Calculated properties

The (100) surface of Rh2CoSe6 in C2/m (9.1 Å film) was studied in r²SCAN, where its surface energy equals 0.72 J/m2.
Within HISS, the (11-20) facet of RbY<sub>2</sub>TlS<sub>4</sub> in P-6m2, hexagonal (film thickness 10.0 Å) (remark: doubtful: it includes the strain energy of another functional's geometry) is found to have a surface energy of 0.66 J/m2.
Within HSE, the (100) facet of CaPtAl in Pnma, orthorhombic (film thickness 14.2 Å) (remark: doubtful: it includes the strain energy of another functional's geometry) is found to have a surface energy of 1.24 J/m2.
The (11-20) facet of LiN<sub>3</sub> in R-3m, rhombohedral (film thickness 4.9 Å) was studied in HSE, where its surface energy equals 0.14 J/m2.
The (100) facet of Ca<sub>2</sub>CdAsSb in Cmc2<sub>1</sub>, orthorhombic (film thickness 8.8 Å) was studied in PET-MAD-S 1.6 (machine-learned potential), where its surface energy equals 0.87 J/m2.
Within GGA-PBEsol, the (10-10) surface of MnNi5 in P-62m (7.4 Å film) is found to have a surface energy of 2.79 J/m2.
The (0001) facet of Ni3Ti-type TiPt<sub>3</sub> (film thickness 15.7 Å) was studied in PET-OMat-S (machine-learned potential), where its surface energy equals 1.70 J/m2.
The (010) facet of SnGeBi<sub>2</sub>Se<sub>5</sub> in Cm, monoclinic (film thickness 5.8 Å) was studied in DFT-LDA (remark: doubtful: it includes the strain energy of another functional's geometry), where its surface energy equals 0.20 J/m2.
Within vdW-DF-C09, the (001) facet of ZrNiSi in I4/mmm, tetragonal (film thickness 12.9 Å) (remark: doubtful: it includes the strain energy of another functional's geometry) is found to have a surface energy of 2.26 J/m2.
The (100) facet of MgHg<sub>2</sub>Zn<sub>2</sub>Te<sub>5</sub> in I-4m2, tetragonal (film thickness 8.9 Å) was studied in PET-OMat-S (machine-learned potential), where its surface energy equals 0.17 J/m2.
Within DFT-LDA, the (11-20) surface of Ti3AgS6 in R-3 (8.8 Å film) (remark: doubtful: it includes the strain energy of another functional's geometry) is found to have a surface energy of 0.73 J/m2.
The (010) facet of Na<sub>2</sub>Cu<sub>2</sub>CrTe<sub>4</sub> in C2/m, monoclinic (film thickness 7.9 Å) was studied in HSE (remark: doubtful: it includes the strain energy of another functional's geometry), where its surface energy equals 0.33 J/m2.
Within sX-LDA, the (110) facet of CsBr<sub>2</sub> in I4/mmm, tetragonal (film thickness 13.8 Å) (remark: doubtful: it includes the strain energy of another functional's geometry) is found to have a surface energy of 0.10 J/m2.
The (100) facet of CsKPdH<sub>4</sub> in I-4m2, tetragonal (film thickness 6.1 Å) was studied in PET-MAD-S 1.6 (machine-learned potential), where its surface energy equals 0.17 J/m2.
The (010) facet of Ba<sub>2</sub>ThAg<sub>2</sub>Se<sub>5</sub> in C2/m, monoclinic (film thickness 8.7 Å) was studied in MS1 (remark: doubtful: it includes the strain energy of another functional's geometry), where its surface energy equals 0.53 J/m2.
Within PET-OMat-S (machine-learned potential), the (11-20) facet of La<sub>4</sub>AuAg<sub>2</sub>Ga in R-3m, rhombohedral (film thickness 7.9 Å) is found to have a surface energy of 0.67 J/m2.